First-principles data

* CsPtGa4Sn2(102) surface in P4/mmm: r2SCAN+rVV10 surface energy 0.47 J/m²